Simulation summary

When BaSiF₆ (barium fluorosilicate) in R-3, rhombohedral is calculated with r²SCAN (remark: doubtful: two programs disagree under PBEsol), the median energy of optical transitions is 18.11 eV.
We ran HSE06+BSE on Mg₃ZnS₃Te in Pm, monoclinic and found that its median energy of optical transitions is 5.414 eV.
When ZrSe₃ (zirconium triselenide) in P2₁/m, monoclinic (+3% (001) biaxial strain, out-of-plane dimension fixed) is calculated with rev-vdW-DF2, the median energy of optical transitions is 3.653 eV, the energy relative to the unstrained structure is 15.49 meV atom⁻¹ and the half-trace of the in-plane stress tensor (compression negative) is 3.301 GPa.
When WSCl₄ (tungsten thiotetrachloride) in P-1, triclinic is calculated with MS0, the median energy of optical transitions is 4.922 eV.
When LuScC₃N₆ in R3, rhombohedral is calculated with HSE06+BSE (remark: doubtful), the median energy of optical transitions is 6.737 eV.
We ran SCAN on CaGe2O5 in P-1 and found that its median energy of optical transitions is 10.51 eV.
We ran mTASK on Ag₂ZnSnSTe₃ in Cm, monoclinic (+2% isotropic strain within the (001) plane) and found that its median energy of optical transitions is 4.123 eV.
We ran r2SCAN50 on Al₂SSeTe in P1, triclinic and found that its median energy of optical transitions is 8.880 eV.
We ran DFT-LDA on SiSe₂ (silicon diselenide) in P-3m1, trigonal and found that its median energy of optical transitions is 4.631 eV.
We ran TM on Cu₂CdSiTe₄ in Fmm2, orthorhombic and found that its median energy of optical transitions is 3.371 eV.
When TiPt2Se6 in C2/m is calculated with MGGAC, the median energy of optical transitions is 2.761 eV.
We ran GGA-PBEsol on LaAlSe2 in Cm and found that its median energy of optical transitions is 2.373 eV.
We ran r²SCAN on CaMoO₄ (calcium molybdate) in P4/nbm, tetragonal and found that its median energy of optical transitions is 7.691 eV.
When CaSbO3 in R-3 (+4.5% shear strain between [11-20] and [0001]) is calculated with LAK, the median energy of optical transitions is 6.834 eV, the energy relative to the unstrained structure is 4.638 meV atom⁻¹ and the stress in shear is 2.316 GPa.
When LaHfSbO₆ in P312, trigonal (-0.5% isotropic strain within the (11-20) plane) is calculated with GGA-PBEsol, the median energy of optical transitions is 8.481 eV, the energy relative to the unstrained structure is 0.505 meV atom⁻¹ and the half-trace of the in-plane stress tensor (compression negative) is -0.950 GPa.
We ran r²SCAN on β-MoSi2 in P6222 and found that its median energy of optical transitions is 3.285 eV.